amorphous Al2O3, reaction Al-O + CH3OH → Al-OCH3 + H-O of one molecule with one Al-O bond, at one 1.91 Å bond picked as typical, with the attacked Al bonded to 5 O, and the leaving O to 4 Al at angles of 91°, 92° and 156° to the bond
functional: rev-vdW-DF2 on r2SCAN+rVV10 geometries
remark: barely checked against measurements; a learned potential made the glass; other bonds change too; probably about 0.2 eV too low, to judge by coupled cluster on molecules; the search is unsure in glasses with a metal; the attacked bond doesn't fully break; includes a lasting rearrangement of the glass
transition-state energy (relative to the free gas and the empty glass): 4.42 eV

β-Si3N4(0001) with 6.0 OH and 6.0 NH per nm², reaction O-[C4H12NSi]* + Hf(NMe2)4 → O-Hf(NMe2)3* + [C4H12NSi]NMe2 (Hf(NMe2)4 = tetrakis(dimethylamido)hafnium) at a full inhibitor layer of bis(dimethylamino)dimethylsilane (bound by SiMe2(NMe2)2 + H* → SiC4H12N* + C2H7N; 2.0 per nm²), less one molecule per cell,, 1.50 nm² cell
functional: optB88-vdW//r2SCAN+rVV10
remark: not checked against measurements; a structure isn't fully relaxed; from a constrained structure, not a true saddle; the slab has a lower form; the true top may be higher
transition-state energy (relative to the separated reactants): 0.62 eV
activation barrier (from the adsorbed state): 2.05 eV

bare ruthenium(0001), reaction Ru(cymene)(chd) → Ru(cymene)* + chd* (Ru(cymene)(chd) = (1,3-cyclohexadiene)(p-cymene)ruthenium) at a full inhibitor layer of bis(dimethylamino)dimethylsilane (bound by SiMe2(NMe2)2 → SiC6H17N2* + ½ H2; 1.9 per nm²), simulation cell cross-section 1.57 nm²
functional: optB88-vdW//r2SCAN+rVV10
remark: not checked against measurements; the inhibitors move aside, over an unknown barrier; the top may be a constrained point on the way into the layer
transition-state energy (relative to the separated reactants): 3.85 eV
shift of the transition-state energy by the inhibitor (inhibited less uninhibited surface, each at its best site): 5.91 eV

dried a-SiO2 substrate with strained Si exposed at the surface and free OH at 1.4 groups/nm², reaction O-H* + HfCl4 → O-HfCl3* + HCl at a full inhibitor layer of aniline (bound by aniline → C6H6N* + H*; 1.4 per nm²), less one molecule per cell,, simulation cell cross-section 1.45 nm²
functional: HSE06-D3(BJ)//r2SCAN+rVV10
remark: not checked against measurements; one patch of a glass that a learned potential made; the slab has a lower form
transition-state energy (relative to the separated reactants): -0.25 eV
activation barrier (from the adsorbed state): 1.26 eV
shift of the transition-state energy by the inhibitor (inhibited less uninhibited surface, each at its best site): 0.16 eV
reaction energy (from the separated reactants to the adsorbed products): -0.87 eV
reaction energy (from the separated reactants to the separated products): -0.34 eV

amorphous Ta2O5 with 4.7 OH per nm², reaction O-H* + MoO2Br2 → O-MoO2Br* + HBr, 1.27 nm² cell
functional: HSE06-D3(BJ)//r2SCAN+rVV10
remark: r2SCAN+rVV10 missed its lab check on barriers; a lower path may exist; one patch of a glass that a learned potential made; the slab has a lower form
transition-state energy (relative to the separated reactants): -1.15 eV

a-HfO2 with an OH site density of 6.7 sites/nm², reaction O-H* + Hf(MeCp)2Me(OMe) → O-Hf(MeCp)2(OMe)* + CH4 (Hf(MeCp)2Me(OMe) = methoxo(methyl)bis(methylcyclopentadienyl)hafnium) at a full inhibitor layer of trimethoxy(propyl)silane (bound by Si(nPr)(OMe)3 + H* → SiC5H13O2* + CH4O; 2.5 per nm²), less one molecule per cell,, simulation cell cross-section 1.19 nm²
functional: ωB97M-V//r2SCAN+rVV10
remark: not checked against measurements; a spectator ligand has slipped on or left its metal; one patch of a glass that a learned potential made
transition-state energy (relative to the separated reactants): 0.94 eV
activation barrier (from the adsorbed state): 2.21 eV
shift of the transition-state energy by the inhibitor (inhibited less uninhibited surface, each at its best site): 1.43 eV

bare copper(111), reaction [C4H9S]* + Hf(OtBu)4 → OtBu* + [C4H9S]Hf(OtBu)3* (Hf(OtBu)4 = tetrakis(tert-butoxo)hafnium) at a full inhibitor layer of butanethiol (bound by BuSH → C4H9S* + ½ H2; 6.1 per nm²), simulation cell cross-section 1.48 nm²
functional: optB88-vdW//r2SCAN+rVV10
remark: not checked against measurements; a higher saddle may lie on the way; a surface atom is drawn up, over an unknown barrier; an inhibitor lifts off the surface, over an unknown barrier; an unconfirmed saddle
transition-state energy (relative to the separated reactants): 1.55 eV
activation barrier (from the adsorbed state): 2.45 eV

clean TiN(100) surface, reaction RuO4 → RuO4* (between the inhibitors) at a full inhibitor layer of benzotriazole (bound by benzotriazole → C6H4N3* + ½ H2; 5.0 per nm²), simulation cell cross-section 1.78 nm²
functional: optB88-vdW//r2SCAN+rVV10
remark: not checked against measurements; the top may be a constrained point on the way into the layer
transition-state energy (relative to the separated reactants): 2.37 eV